Computed values

* ζ-Nb2O5, Se replacing O, on the 8f site with 2 Nb neighbours at a mean 1.94 Å: HSE06 d_min(Se–Nb), q = 0 2.28 Å, distance of the Se atom from the lattice site, charge 0 0.57 Å
* reaction HI* → H* + I* on Mo(110) precovered with 1.7 PhEt per nm², 1.75 nm² cell, PhEt: ethylbenzene: harmonic transition-state theory on r2SCAN+rVV10//rev-vdW-DF2 (remark: the same calculation in rev-vdW-DF2 missed its lab check on clean surfaces' barriers; the search may have missed a lower arrangement of the layer; the saddle is mainly another motion than the bond's breaking) decadic logarithm of the forward rate coefficient in s⁻¹ at 200 °C 12.3, decadic logarithm of the forward rate coefficient in s⁻¹ at 300 °C 12.3, decadic logarithm of the forward rate coefficient in s⁻¹ at 400 °C 12.3, log10 of the reverse rate constant in s⁻¹ at 300 °C, per site at unit coverages -11.0
* InGaZnO4 in non-crystalline form, reaction Zn-O + H2 → Zn-H + H-O of one molecule with one Zn-O bond, at one 1.99 Å bond picked for a low product, with the attacked Zn bonded to 4 O, and the leaving O to 1 Ga, 1 Zn and 1 In at angles of 100° and 116° to the bond: r2SCAN+rVV10 (remark: this method missed its lab check on reaction energies; a learned potential made the glass; other bonds change too; the search is unsure in glasses with a metal; reducing the cations instead may be far more favourable; includes a lasting rearrangement of the glass) energy of reaction from the separated gas molecule and glass, negative when energetically favored -0.34 eV
* Ta(CH3O)2(CH3)3 + Al(CH3)3 → Ta(CH3O)(CH3)4 + Al(CH3O)(CH3)2 (gas-phase ligand exchange): ωB97M-V//ωB97X-D3(BJ) κ_Eckart (highest TS, 100 °C) 1, κ_Eckart (highest TS, 200 °C) 1, κ_Eckart (highest TS, 300 °C) 1, κ_Eckart (highest TS, 400 °C) 1
* AlHCl2* on Al-terminated Ni2Al3(10-11): detailed balance with unit sticking on optB88-vdW//rev-vdW-DF2 (remark: the same calculation in rev-vdW-DF2 missed its lab check on binding energies) log10 of the rate constant for desorption in s⁻¹ at 200 °C -8.6, log10 of the rate constant for desorption in s⁻¹ at 300 °C -4.2, log10 of the rate constant for desorption in s⁻¹ at 400 °C -1.1
* amorphous InGaZnO_x (In/Ga/Zn molar ratio 4/1/1), In atom (bonded to 6 O at 2.08 to 2.62 Å), defect-free, quenched sample 7: r2SCAN (remark: such values missed their lab check, which had only other elements; a learned potential made the glass) C_Q(¹¹⁵In) -253 MHz, asymmetry parameter of the nuclear quadrupole interaction 0.48
* rs-ZnO (16-f.u. supercell, 1 Zn replaced with Be), stress-free, space group R3m, pseudocubic axes a ≤ b ≤ c: PBEsol (remark: not checked against measurements) lattice parameter a 4.259 Å, cell parameter along the b axis 4.259 Å, length of lattice vector c 4.259 Å, volume per f.u. 19.32 Å3, greatest deviation of any interaxial angle from 90° 0.3 °
* amorphous InGaZnO_x (In/Ga/Zn molar ratio 1/4/1), O atom (bonded to 1 In, 1 Ga and 1 Zn; 2.52 Å from the defect) at an O vacancy (charge +2; the missing O was bonded to 2 In and 1 Ga; nearest metals In at 2.3 Å, Ga at 2.7 Å, In at 2.8 Å, Ga at 3.1 Å and Ga at 3.3 Å): r2SCAN (remark: not checked against measurements; a learned potential made the glass; without the cell's charged background, about 0.2 eV higher per unit of positive charge; with the core hole its sign may differ) initial-state ΔBE(O 1s) vs. the O mean in the defect-free film -0.29 eV, O 1s binding energy shift in the initial-state approximation, relative to the same atom without the defect 0.14 eV
* interstitial indium near the interface between amorphous Al2O3 and the underlying amorphous InGaZn4O7, 4.5 Å into the amorphous Al2O3 from interface 2, bonded to 6 O at charge +3, bonded to 1 Al + 1 O at charge +1: HSE06 (remark: one site in one model; one charge is only metastable; this method missed its lab check) (+3/+1) charge transition level above the a-Al2O3 VBM 2.97 eV, depth of the (+3/+1) defect level below the conduction band edge of amorphous Al2O3 2.47 eV, (+2/+1) charge transition level above the a-InGaZn4O7 VBM 2.58 eV, depth of the (+2/+1) defect level below the conduction band edge of amorphous InGaZn4O7 -0.11 eV, (+2/+1) charge transition level above the a-Al2O3 VBM 2.43 eV, depth of the (+2/+1) defect level below the conduction band edge of amorphous Al2O3 3.01 eV
* gaseous InH3(PH3), name: trihydrido(phosphine)indium: G0W0@ωB97X-D3(BJ)//ωB97X-D3(BJ) (remark: not checked against measurements) BE of occupied level 2 (levels counted from the highest, degeneracies grouped) 11.1 eV, BE of occupied level 3 (levels counted from the highest, degeneracies grouped) 14.5 eV, BE of occupied level 4 (levels counted from the highest, degeneracies grouped) 15.1 eV, BE of occupied level 5 (levels counted from the highest, degeneracies grouped) 22.2 eV, BE of occupied level 6 (levels counted from the highest, degeneracies grouped) 23.5 eV, BE of occupied level 7 (levels counted from the highest, degeneracies grouped) 23.8 eV
* diffusion of tungsten along the Σ3 (112)[1-10] symmetrical tilt grain boundary in face-centered cubic rhodium: PBEsol (remark: the same calculation in r2SCAN missed its lab check) activation energy for diffusion along [1-10] (including any defect formation energy) 3.03 eV, activation energy for diffusion along [11-1] (including any defect formation energy) 3.12 eV, change in diffusion activation energy from bulk to boundary (direction of lowest activation energy) -1.41 eV, ΔQ + E_seg for the direction of lowest activation energy, with ΔQ = Q_gb − Q_bulk -1.48 eV
* β-Ga2O3 in C2/m, Sn-Ca pair (Sn_Ga–Ca_Ga), charge 0, on the Ga site with 6 O at 1.94 to 2.07 Å, atom: Sn with 6 O at 2.02 to 2.12 Å, part of the defect: r2SCAN ΔSCF (remark: such values missed their lab check, which had only other elements) Sn 3d XPS chemical shift vs. Sn on the Ga site (q = +1) -0.42 eV, Sn 3d initial-state CLS vs. Sn_Ga (q = +1) -0.42 eV, core-hole screening contribution to the Sn 3d binding-energy shift with respect to substitutional Sn_Ga with charge +1 0.00 eV